DFT results

Crystal & Symmetry & System & Theory & Remark & Result \\
\hline
monoclinic Ga$_8$O$_{11}$F$_2$ & C2/m, No. 12 & - & HSE06 & - & theoretical band-gap energy 4.15 eV \\
monoclinic Zn$_2$PtO$_4$ & Cm, No. 8 & (110) face & r²SCAN+rVV10 & may be polar & surface formation energy 1.60 J/m^2 \\
monoclinic Si$_2$As$_2$H$_7$ & P2$_1$/c, No. 14 & - & a fit to the RPA's screening (on r²SCAN's bands) & - & screening parameter μ 1.12 Å⁻¹ \\
cubic Zr$_3$SnO$_8$ & P$\bar{4}$3m, No. 215 & neutral vacant O site ($\mathrm{Va_{O}}$), O-rich & r2SCAN & - & formation energy 3.84 eV \\